Compound; Space group; Case; Method; Remark; Result; expt.
ZnAg2BaSi; #44; -; r2SCAN meta-GGA; -; DOS within ~0.4 eV of EF 0.320 states/eV per atom; -
CuLiSiS3; #1; (1,1) superlattice; SevenNet-0 (machine-learned potential); -; "Hill shear modulus 19.22 GPa; Young's modulus E in the Hill approximation 51.15 GPa; highest Γ-point phonon frequency of the simulation cell 554.2 1/cm; Hill-averaged Poisson ratio 0.331; longitudinal sound velocity vl (polycrystalline) 5.109 km s⁻¹; shear sound speed (polycrystalline) 2.569 km s⁻¹"; -
RhSiS; #14; -; vdW-DF-C09; doubtful: it includes the strain energy of another functional's geometry; ΔHf -0.7 eV/atom; -
BiInMnZr6; #174; -; r2SCAN meta-GGA; -; average volume per atom 22 Å^3/atom; -
MgCa2Ba; #99; -; HSE06 hybrid DFT; -; ΔHf 0.0 eV/atom; -
CrB-type VB; #63; -; DFT-LDA; -; DOS within ~0.4 eV of EF 0.331 states/eV per atom; -
GeSe2; #122; -; HSE06 hybrid DFT; -; calculated bandgap 2.6 eV; GeSe2 (amorphous): optical gap 2.18 eV (298 K, Tauc gap)
EuLiTeH; P4/nmm; -; PBEsol0; -; calculated bandgap 1.8 eV; -